Simulation summary

According to HISS, N5Nb2Ta2V in P-6m2 has a calculated band gap of 0.00 eV.
At the HSE06 level, MoV6 in R-3 ((0001) plane strained biaxially by +1.5%) shows a calculated band gap of 0.00 eV.
At the HSE06 level, ordered ZrHfSi0.25Ge0.75 in I4mm shows a calculated band gap of 0.00 eV.
At the WC level, Ga2AlAs3 in I-4m2 (on the lattice of Ga2AlP3) shows a calculated band gap of 1.14 eV.